DFT results

formula & symmetry & system & method & remark & isotropic ⁶⁹Ga hyperfine coupling a [MHz] & axial ⁶⁹Ga hyperfine coupling b (A∥ = a + 2b) [MHz] \\
\hline
wurtzite GaN & P6$_3$mc & phosphorus substitutional on nitrogen paired with a lithium substitutional on gallium ($\mathrm{P_{N}}$–$\mathrm{Li_{Ga}}$), charge -1, spin 1/2, about C3v symmetry, nucleus: Ga with 4 N at 1.90 to 1.97 Å and 1 Li at 2.69 Å, 4.7 Å from the atom with the most spin, mean of 3 alike & DFT-HSE06 & the isotropic part lacks core polarization & -1.20 & 3.06 \\